Computed values

gaseous GeBr2, name: dibromogermylene
functional: ωB97X-D3(BJ)
Ge-Br distance (center to ligand): 2.322 Å
Br-Ge-Br angle: 100 degrees

MoH2Cp2 adsorbed on Mo/N-terminated β-Mo2N(001)
functional: rev-vdW-DF2
remark: this method missed its lab check
adsorption energy (negative if bound): -3.89 eV
formation energy (against Mo(s), CH4(g) and H2(g)): 7.90 eV

neutral Al atom interacting with a neutral I atom in vacuum, lowest-energy electronic state found
functional: scalar-relativistic r2SCAN
highest occupied orbital energy (0.6 Å apart): -3.64 eV
highest occupied orbital energy (0.7 Å apart): -3.12 eV
highest occupied orbital energy (0.8 Å apart): -3.00 eV
highest occupied orbital energy (0.9 Å apart): -3.02 eV
highest occupied orbital energy (1 Å apart): -3.09 eV
highest occupied orbital energy (1.1 Å apart): -3.22 eV

amorphous Ga2O3, Ga atom (bonded to 4 O; 3.80 Å from the defect) at an O vacancy (charge 0; the missing O was bonded to 2 Ga; nearest metals Ga at 1.3 Å, Ga at 1.6 Å, Ga at 3.0 Å, Ga at 3.5 Å and Ga at 3.7 Å)
functional: HSE06 on r2SCAN geometries
remark: such values missed their lab check; a learned potential made the glass; includes a lasting rearrangement of the glass; the sign means little, as η is near 1
quadrupole coupling C_Q of ⁷¹Ga: -20.9 MHz

[Cd(NH₂OH)(H₂O)₅]2+ = [Cd(NH₂OH)(OH)(H₂O)₄]+ + H+ (aqueous), ligand, in any protonation state: hydroxylamine
functional: ωB97M-V/C-PCM//B3LYP-D4 with no outer waters and a literature proton hydration energy
remark: the same calculation in ωB97M-V/SMD missed its lab check
pKa at 25 °C: 4.4

amorphous SiO2 with 4.1 OH per nm², reaction O-[C3H9Si]* + MoCl5 → O-MoCl4* + [C3H9Si]Cl at a full inhibitor layer of (dimethylamino)trimethylsilane (bound by SiMe3(NMe2) + H* → SiC3H9* + C2H7N; 2.8 per nm²), 1.45 nm² cell
functional: optB88-vdW//r2SCAN+rVV10
remark: not checked against measurements; one patch of a glass that a learned potential made; the slab has a lower form
transition-state energy (relative to the separated reactants): 0.86 eV
activation barrier (from the adsorbed state): 1.61 eV
reaction energy (from the separated reactants to the adsorbed products): -0.33 eV
reaction energy (from the separated reactants to the separated products): 0.24 eV

amorphous InGaO_x (In/Ga = 1/1), Ga atom (neighbours O at 1.82, 1.86 and 1.96 Å; H at 1.61 Å; nearest metal Ga at 2.86 Å; 1.61 Å from the defect) at interstitial H (charge -1; as H on metal; nearest metals Ga at 1.6 Å, Ga at 2.0 Å, Ga at 2.8 Å, In at 3.2 Å and In at 3.2 Å)
functional: r²SCAN
remark: such values missed their lab check; a learned potential made the glass; usually not the lowest form at this charge
quadrupole coupling C_Q of ⁷¹Ga: 24.8 MHz
field-gradient asymmetry η: 0.75

the reaction CH3N* → CH3* + N* on Si/Ti-terminated C54-TiSi2(131) (axes a < b < c)
functional: rev-vdW-DF2
C-N distance in the transition state (breaking bond): 2.06 Å
magnitude of the transition state's imaginary frequency (rigid slab): 497 cm-1
net Bader charge on the adsorbate in the transition state: -1.64 e
zero-point correction to the forward barrier: -0.14 eV

amorphous In-Ga-Zn-O (In:Ga:Zn = 1:3:6), O atom (bonded to 1 Ga and 2 Zn; 3.90 Å from the defect) at interstitial H (charge +1; as a hydroxyl; nearest metals Ga at 2.4 Å, Zn at 2.4 Å, Zn at 2.6 Å, Ga at 3.2 Å and Zn at 3.4 Å)
functional: HSE06 on r2SCAN geometries
remark: such values missed their lab check; a learned potential made the glass
quadrupole coupling C_Q of ¹⁷O: 5.09 MHz

diamond cubic Si (space group Fd-3m), As on Si's site next to a vacancy of Si, in its lowest form at each charge
functional: DD-r2SCAN
remark: the spin is unsure
lowest principal value of the elastic dipole (positive if it expands the crystal) (charge -1, Fermi level at the valence band top): -27.8 eV
middle principal value of the elastic dipole (positive if it expands the crystal) (charge -1, Fermi level at the valence band top): -8.3 eV
highest principal value of the elastic dipole (positive if it expands the crystal) (charge -1, Fermi level at the valence band top): -2.9 eV

methylated silica glass (SiCOH) with three Si atoms for every two methyl groups (simulation cell Si₂₇C₁₈O₄₅H₅₄), reaction Si-O + H2S → Si-SH + H-O of one molecule with one Si-O bond, unreacted molecule next to one representative bond, d(Si–O) = 1.62 Å, ∠Si–O–Si = 150°, attacked Si bound to 3 O + 1 C, leaving O to 2 Si
functional: r2SCAN+rVV10
remark: the glass is a bond-switching model
distance from the attacked Si to the leaving O: 1.62 Å
distance from the attacked Si to the molecule's S: 5.52 Å
distance from the molecule's S to the transferred H: 1.34 Å
distance from the leaving O to the transferred H: 3.52 Å

formation of adsorbed 1,3-cyclohexadiene and H* from cyclo[CH₂CH₂CH₂CHCHCH]* on Ru(0001), chd: 1,3-cyclohexadiene
functional: RPBE//rev-vdW-DF2
activation barrier from the adsorbed reactant: 0.61 eV

orthorhombic ZrAu₃ (space group #59), (101)-oriented top face, current direction [010], single-crystalline, specularity p = 0, a axis shorter than b
functional: r2SCAN + a Boltzmann size-effect model
remark: not checked against measurements; its bulk resistivity comes from a calculation that missed its lab check
thin-film resistivity at 295 K (5 nm thick): 29.1 μΩ cm
thin-film resistivity at 295 K (10 nm thick): 24.4 μΩ cm
thin-film resistivity at 295 K (20 nm thick): 22.1 μΩ cm

surface reaction CCHCH₂CCCH₂CH₂CHO_ads → CCHCH₂CCCH₂CH₂CO_ads + H_ads on single-crystal Ir(211)
functional: harmonic transition-state theory on r2SCAN+rVV10//rev-vdW-DF2
remark: the same calculation in rev-vdW-DF2 missed its lab check on barriers
log10 of the forward rate constant in s⁻¹ (200 °C): 10.5
log10 of the forward rate constant in s⁻¹ (300 °C): 11.0
log10 of the forward rate constant in s⁻¹ (400 °C): 11.4
log10 of the backward rate constant in s⁻¹ (300 °C, per site at unit coverages): 3.8

wurtzite AlN(0001) film sandwiched between two Mo(111) electrodes under short-circuit boundary conditions, 8 cation layers, mismatch taken up by straining the bcc Mo, abrupt interfaces, no domain walls
functional: r2SCAN+rVV10
remark: not checked against measurements; an electrode reconstructed
out-of-plane electric field in the film (negative if it opposes the polarization): -0.2 MV/cm

Cl_O defect in a-In-Ga-Zn-O with a cation ratio of In:Ga:Zn = 5:1:6, threefold O site in the pristine host, with Ga at 1.84 Å and In at 2.06 and 2.16 Å
functional: HSE06 (relaxed in HSE06)
remark: a learned potential made the glass; not checked against measurements; one site in one model; the ion has left its site, so it's more like an interstitial near a neutral vacancy
transition level below conduction band (+1/-1): -0.58 eV

gas-phase reaction Rh(acac)(chd) + H2 → RhH(chd) + Hacac, acac: acetylacetonato, chd: 1,3-cyclohexadiene
functional: transition-state theory on CCSD(T)//PBE0-D3(BJ)
remark: not checked against measurements; the saddle lies below the separated products; oxidative addition wasn't searched
log10 of the rate per molecule in s⁻¹ under 100 Pa of the co-reactant (200 °C): -9.0
log10 of the rate per molecule in s⁻¹ under 100 Pa of the co-reactant (300 °C): -5.8
log10 of the rate per molecule in s⁻¹ under 100 Pa of the co-reactant (400 °C): -4.3

gas-phase reaction Mo(OMe)6 → MoH(OMe)5 + HCHO
functional: CCSD(T)//PBE0-D3(BJ)
remark: not checked against measurements
reaction enthalpy at 298 K: 163.9 kJ/mol

orthorhombic NbNiAs₂ (space group #62), r2SCAN-relaxed structure, b < a < c
functional: r²SCAN
ballistic conductance per area (across the (001) plane): 0.260 ×10¹⁵ S/m²
ballistic conductance per area (across the (100) plane): 0.306 ×10¹⁵ S/m²
ballistic conductance per area (across the (010) plane): 0.329 ×10¹⁵ S/m²
ballistic conductance per area (across the (110) plane): 0.323 ×10¹⁵ S/m²
ballistic conductance per area (across the (101) plane): 0.304 ×10¹⁵ S/m²
ballistic conductance per area (across the (011) plane): 0.325 ×10¹⁵ S/m²

amorphous In-Ga-Zn-O (In:Ga:Zn = 1:2:1), In atom (bonded to 6 O; 4.00 Å from the defect) at an O vacancy holding one H (charge -1; as H on metal; the missing O was bonded to 1 In and 2 Ga; nearest metals In at 1.6 Å, Ga at 1.7 Å, Ga at 2.0 Å, Zn at 3.4 Å and In at 3.8 Å)
functional: r²SCAN
remark: such values missed their lab check, which had only other elements; a learned potential made the glass; metals trap two of the electrons, and in HSE06 such forms are almost never as stable as charge +1; the sign means little, as η is near 1
quadrupole coupling C_Q of ¹¹⁵In: 101 MHz
field-gradient asymmetry η: 0.99

a free-standing (111) film of 5 cation layers cut from polar orthorhombic (Pca21) ZrO2, polar axis c, bare
functional: r2SCAN+rVV10
remark: not checked against measurements
mean bond length in cation layer 1 (counted from the polarization's positive face): 2.111 Å
mean bond length in cation layer 2 (counted from the polarization's positive face): 2.139 Å
mean bond length in cation layer 3 (counted from the polarization's positive face): 2.140 Å
mean bond length in cation layer 4 (counted from the polarization's positive face): 2.140 Å
mean bond length in cation layer 5 (counted from the polarization's positive face): 2.123 Å

bare W(110) surface, reaction HfCp(NMe2)3 → C11H22HfN3* + H* (by C-H scission; HfCp(NMe2)3 = (cyclopentadienyl)tris(dimethylamido)hafnium) at a full inhibitor layer of benzenethiol (bound by PhSH → C6H5* + S* + ½ H2; 2.0 per nm²), lateral cell area: 1.48 nm²
functional: rev-vdW-DF2//r2SCAN+rVV10
remark: not checked against measurements; a product has no bond to the surface, and might desorb
reaction energy (from the separated reactants to the adsorbed products): -0.47 eV

reaction TaCl₄(O₂CH)(g) → TaCl₃(O₂CH)(g) + Cl(g)
functional: r2SCAN-D4//ωB97X-D3(BJ)
remark: not checked against measurements
bond dissociation energy at 0 K: 4.01 eV

neutral He atom interacting with a neutral Be atom in vacuum, lowest electronic state found, relative to the separated-atom limit
functional: scalar-relativistic LDA
remark: not checked against measurements
interaction energy (0.25 Å apart): 180.3 eV
interaction energy (0.3 Å apart): 130.5 eV
interaction energy (0.35 Å apart): 96.61 eV
interaction energy (0.4 Å apart): 72.40 eV
interaction energy (0.45 Å apart): 54.70 eV
interaction energy (0.5 Å apart): 41.60 eV